Calculated properties

## AuSnSb in P213, cubic
DFT-r2SCAN results
heat of formation: -0.11 eV per atom

## Cd3STe2 in Imm2, orthorhombic
DFT-r2SCAN results
heat of formation: -0.62 eV per atom

## In5Ga2PSb6 in R3m, rhombohedral
PET-OMat-S (machine-learned potential) results
heat of formation: -0.11 eV per atom

## MnPt4Ni4 in I4/mmm
DFT-r2SCAN results
remark: doubtful: it includes the strain energy of another functional's geometry
heat of formation: -0.19 eV per atom

## CaAgBi in P-6m2, hexagonal
DFT-PBEsol results
heat of formation: -0.52 eV per atom

## CoTi2O4 in Fd-3m, cubic
BEEF-vdW results
remark: doubtful
heat of formation: -2.36 eV per atom

## UNi2Si2 in P4/nmm, tetragonal
DFT-r2SCAN results
remark: not the ground state; doubtful
heat of formation: -0.67 eV per atom

## cubic GeTe
DFT (LDA) results
heat of formation: -0.10 eV per atom
measured: GeTe (R3m): formation enthalpy -7.8 kcal/mol (298 K)

## Sc4PbAsTe2 in P2/m, monoclinic
OFR2 results
heat of formation: -1.14 eV per atom

## VPb in P213
DFT-r2SCAN results
remark: doubtful: two programs disagree under PBEsol
heat of formation: 0.50 eV per atom

## MgCd2ZnTe4 in R3m, R3m order with 30% unlike pairs
DFT-PBEsol results
heat of formation: -0.48 eV per atom

## Y4Ir7Pb6 in Im-3m, cubic
DFT-r2SCAN results
heat of formation: -0.43 eV per atom

## Sn2GeTeSe3 in P1, triclinic, P1 order with 46% unlike pairs
rVV10 results
remark: doubtful: it includes the strain energy of another functional's geometry
heat of formation: -0.25 eV per atom

## Ir4HgAl3 in P4/mmm
DFT-r2SCAN results
heat of formation: -0.56 eV per atom

## TiCoPtAl in P4222, tetragonal
MACE-MPA-0 (machine-learned potential) results
heat of formation: -0.69 eV per atom

## HfWCN in P3m1, trigonal
DFT-HSE06 results
remark: doubtful: it includes the strain energy of another functional's geometry
heat of formation: -0.37 eV per atom

## Ta4Sb2AsP in P-3m1
DFT-r2SCAN results
heat of formation: -0.19 eV per atom

## NbRu5C4 in P4/mmm, tetragonal
DFT (LDA) results
heat of formation: 0.75 eV per atom

## Pb4MgSe3Te2 in R-3m
DFT-HSE06 results
heat of formation: -0.66 eV per atom

## CeGaO3 in Pm-3m, cubic
DFT-r2SCAN results
heat of formation: -2.89 eV per atom

## InAg2Sn4 in C2/m
vdW-DF-cx results
remark: doubtful: it includes the strain energy of another functional's geometry
heat of formation: 0.02 eV per atom

## TiTaPt2AlCu3 in Pmm2, orthorhombic
DFT-r2SCAN results
heat of formation: -0.39 eV per atom

## LiVPtCd in F-43m, cubic
RPA@r2SCAN results
heat of formation: -0.27 eV per atom

## Zr3Ta2AlC2 in P3m1, trigonal
DFT-HSE06 results
remark: doubtful: it includes the strain energy of another functional's geometry
heat of formation: -0.57 eV per atom